First-principles data

With DFT-PBEsol, we obtain for a neutral missing tantalum atom (V_Ta) (site 1 of 2) in monoclinic LuScTa2O8 (P2, no. 3) (pure-element reservoirs, 24-atom supercell) a defect formation enthalpy ΔH_f of 18.99 eV.
Calculations on a neutral C-on-N antisite in Hf4C3N (Pm-3m) (32-atom cell, from the pure elements) with DFT-PBE yield a defect formation enthalpy ΔH_f of 1.72 eV.
Calculations on a neutral missing platinum atom (V_Pt) in cubic La3Pt3Bi4 (I-43d, no. 220) (pure-element reservoirs, 40-atom supercell) with DFT-r2SCAN yield a defect formation enthalpy ΔH_f of 1.16 eV.
Calculations on a neutral S vacancy in a sheet of Ge2SSe (36-atom cell, from the pure elements) with DFT (LDA) (remark: doubtful: it includes the strain energy of another functional's geometry) yield a defect formation enthalpy ΔH_f of 2.41 eV.
With PET-OMAD-S+D3(BJ) (machine-learned potential), we obtain for a neutral P-on-As antisite (site 1 of 2) in In3Ga2P3As2 (Cm) (30-atom cell, from the pure elements) a defect formation enthalpy ΔH_f of -0.13 eV.
With DFT-PBEsol, we obtain for a neutral missing silicon atom (V_Si) in orthorhombic MoGeSi (Pnma, no. 62) (pure-element reservoirs, 24-atom supercell) a defect formation enthalpy ΔH_f of 3.94 eV.
Calculations on a neutral Mo vacancy (site 1 of 3) in WMo3S8 (Pmm2) (24-atom cell, from the pure elements) with PBE+D3(BJ) yield a defect formation enthalpy ΔH_f of 6.92 eV.
Calculations on neutral interstitial rhodium (Rh_i) in Rh (pure-element reservoirs, 27-atom supercell) with MEAM (force field) yield a defect formation enthalpy ΔH_f of 12.78 eV.
Calculations on a neutral missing aluminum atom (V_Al) in trigonal NiAl2 (P-3m1, no. 164) (Ni-rich environment, 27 atoms per supercell) with DFT-PBEsol yield a defect formation enthalpy ΔH_f of 1.25 eV.
With DFT-PBE, we obtain for a neutral missing silicon atom (V_Si) (6-fold site) in orthorhombic ordered Sn0.25Si0.75O2 (Immm, no. 71) (pure-element reservoirs, 36-atom supercell) a defect formation enthalpy ΔH_f of 13.01 eV.
Calculations on a neutral missing sulfur atom (V_S) (site 1 of 3) in monoclinic Cd6S3Se2Te (Cm, no. 8) (pure-element reservoirs, 36-atom supercell) with LAK (remark: doubtful: it includes the strain energy of another functional's geometry) yield a defect formation enthalpy ΔH_f of 2.31 eV.
Calculations on neutral lithium in an interstitial position (Li_i) in gamma-GaSe (R3m, no. 160) (Ga-rich environment, 28 atoms per supercell) with r²SCAN+D4 (remark: doubtful: it includes the strain energy of another functional's geometry) yield a defect formation enthalpy ΔH_f of -0.08 eV.
Calculations on neutral hydrogen in an interstitial position (H_i) in trigonal ordered TaWSe2.5Te1.5 (P3m1, no. 156) (pure-element reservoirs, 36-atom supercell) with optB88-vdW (remark: doubtful: it includes the strain energy of another functional's geometry) yield a defect formation enthalpy ΔH_f of -0.87 eV.
Calculations on a neutral C interstitial in Ag (Fm-3m) (27-atom cell, from the pure elements) with MACE-MPA-0 (machine-learned potential) yield a defect formation enthalpy ΔH_f of 4.00 eV.
With PET-MAD-S 1.6+D3(BJ) (machine-learned potential), we obtain for neutral fluorine in an interstitial position (F_i) in hexagonal ordered W0.5Mo0.5S2 (P-6m2, no. 187) (pure-element reservoirs, 24-atom supercell) a defect formation enthalpy ΔH_f of -0.76 eV.
With DFT-PBEsol, we obtain for neutral boron in an interstitial position (B_i) in rhombohedral ordered Zr0.5Ti0.5N (R-3m, no. 166) (pure-element reservoirs, 32-atom supercell) a defect formation enthalpy ΔH_f of 4.32 eV.
Calculations on neutral copper in an interstitial position (Cu_i) in trigonal ordered Mg0.5Zn0.5O (P3m1, no. 156) (pure-element reservoirs, 36-atom supercell) with DFT-PBEsol (remark: doubtful: it includes the strain energy of another functional's geometry) yield a defect formation enthalpy ΔH_f of 3.39 eV.
With rVV10, we obtain for neutral oxygen in an interstitial position (O_i) in trigonal GeBi3SbTe7 (P3m1, no. 156) (pure-element reservoirs, 36-atom supercell) a defect formation enthalpy ΔH_f of -0.62 eV.
Calculations on a neutral Te vacancy (6-fold site) in Sb4Se3Te3 (P-1) (30-atom cell, from the pure elements) with optB86b-vdW (remark: doubtful: it includes the strain energy of another functional's geometry) yield a defect formation enthalpy ΔH_f of 1.64 eV.
With PET-OMat-S (machine-learned potential), we obtain for a neutral missing nitrogen atom (V_N) in InN (In-rich environment, 36 atoms per supercell) a defect formation enthalpy ΔH_f of 1.11 eV.
Calculations on a neutral missing indium atom (V_In) (site 1 of 3) in rhombohedral ordered Ga0.5In1.5O3 (R3, no. 146) (pure-element reservoirs, 40-atom supercell) with SevenNet-0 (machine-learned potential) yield a defect formation enthalpy ΔH_f of 7.66 eV.
With MS2, we obtain for a neutral Si interstitial in La2Ti2SiO9 (C2/m) (28-atom cell, from the pure elements) (remark: doubtful: it includes the strain energy of another functional's geometry) a defect formation enthalpy ΔH_f of 3.63 eV.
Calculations on a neutral missing magnesium atom (V_Mg) in tetragonal MgO (P4_2/mnm, no. 136) (Mg-rich environment, 32 atoms per supercell) with revPBE yield a defect formation enthalpy ΔH_f of 8.24 eV.
With DFT-PBEsol, we obtain for a neutral missing hafnium atom (V_Hf) in rhombohedral HfZrCN (R3m, no. 160) (pure-element reservoirs, 28-atom supercell) a defect formation enthalpy ΔH_f of 6.07 eV.